Q: What does transition-state theory on rev-vdW-DF2//r2SCAN+rVV10 (no better than guessing on published processes) give for the initial uptake of HfCl4 with no inhibitor on clean Cu(110) surface versus an a-SiO2 surface with 4.1 OH groups per nm² (precursor gas at 10 Pa) (remark: this method missed its lab check on sticking probabilities; first steps on ideal surfaces, not a film's selectivity; one patch of a glass that a learned potential made; the slab has a lower form; this approach missed its lab check on selectivity; uptake on Cu(110) may be too high)?
A: The log10 of the uptake rate on Cu(110) over that on SiO2 (150 °C) is 0.1.